DFT results

We ran r²SCAN+rVV10 on a C atom (in a molecule with no bond to the surface; bonded to 3 H and C) of intact adsorbed EtOH on SiO$_2$(101) (α-cristobalite, OSiMe3: 2.4 nm⁻², OH: 2.4 nm⁻²) (surface coverage 0.61 nm⁻²) (remark: one of several forms of this termination) and found that its bond length C-H is 1.09 Å, its bond length C-C is 1.51 Å and its height above the adsorbate-free surface's top heavy atom is 0.1 Å.